Calculated properties

| formula | symmetry | case | functional | remark | E$_{vac}$ − E$_{VBM}$ [eV] |
|---|---|---|---|---|---|
| ordered Ga$_{0.6}$Al$_{0.4}$P$_{0.2}$Sb$_{0.8}$ | R3m, rhombohedral | (11-20) face, 4.2 Å film | HISS+SOC | doubtful: this k-mesh is coarse for a metal | 5.73 |
| CaKAs | P4/nmm, tetragonal | (100) face, 10.1 Å film | DFT-PBEsol | - | 3.24 |
| ZnHg$_{2}$S$_{3}$ | Cmc2$_{1}$, orthorhombic | (010) face, 10.5 Å film | DFT-PBEsol | - | 5.64 |
| ordered In$_{0.2}$Ga$_{0.8}$P$_{0.8}$Sb$_{0.2}$ | Imm2, orthorhombic | (100) face, 4.0 Å film | DFT (r2SCAN) | - | 5.64 |
| ordered In$_{0.2}$Ga$_{0.8}$P | I-4m2, tetragonal | (100) face, 3.9 Å film | DFT-PBEsol | - | 5.36 |
| ordered LaP$_{0.8}$As$_{0.2}$ | Immm, orthorhombic | (100) face, 8.5 Å film | hybrid DFT (HSE06) | - | 3.66 |
| SnAgCsCl$_{6}$ | P312, trigonal | (11-20) face, 10.2 Å film | hybrid DFT (HSE06) | - | 7.24 |
| silver antimony ditelluride (AgSbTe$_{2}$) | C2/m, monoclinic | (010) face, 4.3 Å film | GAM | - | 4.43 |
| Sr2Ti2As2OF2 | I4/mmm | (100) surface, 4.0 Å film | hybrid DFT (HSE06) | doubtful: this k-mesh is coarse for a metal | 3.58 |
| K2PbSeTe | P21/m | (010) surface, 6.8 Å film | hybrid DFT (HSE06) | - | 4.26 |
| Sr$_{5}$N$_{2}$S$_{2}$ | C2/m, monoclinic | (010) face, 9.7 Å film | HISS | - | 3.58 |
| LiTlSe2 | I-42d | (110) surface, 10.5 Å film | DFT (r2SCAN) | - | 6.15 |